Simulation summary

solid W(C6H9)(C5H5)(CO)2 (C6H9 has SMILES C1=CCCC[CH-]1) (molecular crystal, space group P21/c, 4 formula units per primitive cell, hypothetical packing copied from the Cr analogue) was studied in rev-vdW-DF2, where its average W–C bond length equals 2.263 Å, its min. intermol. C-H dist. equals 2.59 Å, its min. intermol. O-H dist. equals 2.38 Å, its min. intermol. O-C dist. equals 3.13 Å and its min. intermol. W-C dist. equals 4.28 Å.